crystal  functional  remark  log10 of the desorption rate constant in s⁻¹ (200 °C)  log10 of the desorption rate constant in s⁻¹ (300 °C)  log10 of the desorption rate constant in s⁻¹ (400 °C)
C6H6 on the Si/Ti-terminated (0001) surface of Ti5Si3  detailed balance with unit sticking on r²SCAN+rVV10//rev-vdW-DF2  the same calculation in rev-vdW-DF2 missed its lab check on binding energies; run without spin, with rev-vdW-DF2's change with spin added; the program warned about an electronic state  -5.0  -1.2  1.4
RuF3 adsorbed on Al/Ru-terminated RuAl(110)  detailed balance with unit sticking on rev-vdW-DF2  this method missed its lab check on binding energies  -37.2  -27.4  -20.5